First-principles data

[r²SCAN] Ba₃SiO₅ (tribarium silicate) in I4/mcm, Nb(Si) defect, substitution level 1/4: net spin moment of the cell = 1 μB
[r²SCAN] Ba8 Ga2 Zn1 in P1̄, neutral V(Ga) defect, supercell size: 33 atoms: density of states within about 0.4 eV of the Fermi level = 1.016 states/eV per atom
[HISS] Eu1 Ge1 Pt1 in P2₁3, (001) facet, d_slab = 9.7 Å (remark: doubtful: it includes the strain energy of another functional's geometry): surface energy = 1.18 J/m²
[HSE12s] Co6 Si4 Zr1 in P6̄m2, neutral V(Si) defect (9-fold site), supercell size: 33 atoms: density of states within about 0.4 eV of the Fermi level = 0.269 states/eV per atom
[r²SCAN] BaMoF6 in R-3m, (11-20) surface, 7.5 Å film: surface energy = 0.12 J/m²
[HSE06] Bi2 O6 U1 in P3̄m1, (101̄1) facet, d_slab = 9.5 Å: surface energy = 0.10 J/m²
[r2SCAN+rVV10] Ta5Nb2Co6 in R-3m, (10-11) surface, 12.6 Å film: work function = 4.33 eV
[HSE12+SOC] Al4 B4 Ni1 Os1 in P4/m: theoretical band gap = 0.00 eV
[r²SCAN] Ca4 Hf1 N8 Nb3 in R3̄m, neutral V(Ca) defect (site 1 of 2), supercell size: 32 atoms: mean outward shift of the defect site's first shell of neighbours = 0.066 Å, largest shift of a host atom = 0.081 Å
[OFR2] In1 Rh2 Si1 in P4/mmm, neutral V(Rh) defect, 32-atom simulation cell, with respect to the elemental phases (remark: doubtful: it includes the strain energy of another functional's geometry): formation energy = 1.61 eV
[r2SCAN+SOC] Ga4 La1 Pt6 in P6̄m2: density of states within about 0.4 eV of the Fermi level = 0.393 states/eV per atom
[MS2] F1 Mo1 Na1 O3 in P2₁/m, (010) facet, d_slab = 3.7 Å: ionization potential = 8.19 eV
[PBEsol] Ag1 Ga2 Sc2 in C2/m: formation energy = -0.53 eV per atom
[SG4] Cu3 Sb1 Se4 in I4̄2m, Bi(Cu) defect (site 2 of 2), substitution level 1/24 (remark: doubtful: it includes the strain energy of another functional's geometry): substitution energy = 0.98 eV
[r2SCAN+SOC] As1 Cd1 Ge1 P1 Sn1 in P1, S(As) defect, substitution level 1/7: density of states within about 0.4 eV of the Fermi level = 0.124 states/eV per atom
[LDA] Ca1 Ge2 Rh2 in I4/mmm: density of states within about 0.2 eV of the Fermi level = 0.323 states/eV per atom
[r²SCAN] Ge2 Nd1 Ru2 in I4/mmm, (100) facet, d_slab = 4.2 Å: surface energy = 1.91 J/m²
[vdW-DF-C09] TiW2Mn in P4/nmm, (100) surface, 8.6 Å film: work function = 4.33 eV
[mTASK] Ta4Se7S in Pm (remark: doubtful: the cells may differ in a second way, such as a distortion that only some of them made, so their differences needn't come from the stated change): density of states within about 0.4 eV of the Fermi level = 0.460 states/eV per atom
[HSE06] Ag2 Al2 S1 Se3 in C2, (100) facet, d_slab = 5.4 Å: mean distance to the nearest neighbour = 2.315 Å, distance between the film's outermost nuclei = 6.030 Å, shortest distance between two atoms = 2.240 Å
[MACE-MPA-0 (machine-learned potential)] B19 TiAu martensite: bulk modulus = 135 GPa
[mBJ] Al1 F10 Ga1 Na4 in C2/m: theoretical band gap = 10.45 eV
[HSE06] KN₃ (potassium azide) in R3̄m, (112̄0) facet, d_slab = 8.3 Å: electron affinity = 0.88 eV
[PBEsol] Au1 Mg1 Pd1 Y1, (110)-oriented film, about 12 Å thick, with silver in place of the outermost gold: mean distance to the nearest neighbour = 2.822 Å, height between the outermost atoms = 9.785 Å, distance from a replaced site to the nearest atom of the rest of the film = 2.871 Å